DFT results

DFT (PBEsol) predicts that C(i)^× in tetragonal Mg4IrCu [P4/mmm, No. 123] (24-atom cell) has a near-Fermi-level density of states (DOS, window half-width ≈ 0.4 eV) of 0.312 states/eV per atom.
r2SCAN+rVV10 gives tetragonal NbIr2Co [P4/mmm, No. 123] a near-Fermi-level density of states (DOS, window half-width ≈ 0.4 eV) of 0.519 states/eV per atom.
BEEF-vdW predicts that Mn(Co) (site 3 of 3) in orthorhombic Co5CuAl6 [Cmmm, No. 65] (5% Mn) has a near-Fermi-level density of states (DOS, window half-width ≈ 0.4 eV) of 0.518 states/eV per atom, a DOS spin polarization near EF of 12.48 % and a highest spin moment of any atom of 0.323 μ_B.
DFT (PBEsol) predicts that Sb substituting for Ta in AlB2-type TaB2 [P6/mmm] (4.17% Sb) has a near-Fermi-level density of states (DOS, window half-width ≈ 0.4 eV) of 0.309 states/eV per atom.
r2SCAN meta-GGA gives W(Nb) in trigonal niobium subcarbide [P-3m1, No. 164] (1 in 18) a near-Fermi-level density of states (DOS, window half-width ≈ 0.4 eV) of 0.384 states/eV per atom.
HSE06 hybrid DFT predicts that Sn(In) (4-fold site) in monoclinic Sr2Pd2In3 [C2/m, No. 12] (1 in 12) has a near-Fermi-level density of states (DOS, window half-width ≈ 0.4 eV) of 0.414 states/eV per atom.
rev-vdW-DF2 predicts that Al(Pt)^× in cubic TiPtCuAl [F-43m, No. 216] (32-atom cell) has a near-Fermi-level density of states (DOS, window half-width ≈ 0.4 eV) of 0.446 states/eV per atom.
HSEsol predicts that N(O) in hexagonal Sc3ZnO [P6_3/m, No. 176] (1 in 6) has a near-Fermi-level density of states (DOS, window half-width ≈ 0.4 eV) of 0.605 states/eV per atom.
r2SCAN+D3(BJ)-ATM predicts that Va(Au)^× (next to 1 Ag, 8 Au and 3 Zr) in monoclinic ZrAu6Ag [C2/m, No. 12] (32-atom cell) has a near-Fermi-level density of states (DOS, window half-width ≈ 0.4 eV) of 0.390 states/eV per atom.
HSE06 hybrid DFT predicts that B(N) in monoclinic Sc4NS [C2/m, No. 12] (1 in 6) has a near-Fermi-level density of states (DOS, window half-width ≈ 0.4 eV) of 0.448 states/eV per atom.
HSE12 predicts that orthorhombic WMoSiGe3 [Amm2, No. 38] has a near-Fermi-level density of states (DOS, window half-width ≈ 0.4 eV) of 0.077 states/eV per atom.
DFT (PBEsol) gives Va(As)^× (site 1 of 2) in triclinic GaAl2N2As [P1, No. 1] (24-atom cell) a near-Fermi-level density of states (DOS, window half-width ≈ 0.4 eV) of 0.127 states/eV per atom.
DFT-LDA gives Ga(Rh)^× in rhombohedral Sc4RhZnGa2 [R-3m, No. 166] (32-atom cell) a near-Fermi-level density of states (DOS, window half-width ≈ 0.4 eV) of 0.577 states/eV per atom.
HSE06 hybrid DFT predicts that Va(Pd)^× (next to 4 Mg, 4 Pd and 4 Pt) in orthorhombic Mg2PtPd3 [Cmmm, No. 65] (36-atom cell) has a near-Fermi-level density of states (DOS, window half-width ≈ 0.4 eV) of 0.311 states/eV per atom.
AM05+U gives F(O) (next to 2 Ti) in trigonal Sr3ScTi2O9 [P-3m1, No. 164] (1 in 18) a near-Fermi-level density of states (DOS, window half-width ≈ 0.4 eV) of 0.287 states/eV per atom.
r2SCAN meta-GGA predicts that Va(O)^× (site 2 of 6) in monoclinic CuGaSn3O8 [Cm, No. 8] (26-atom cell) has a near-Fermi-level density of states (DOS, window half-width ≈ 0.4 eV) of 0.066 states/eV per atom.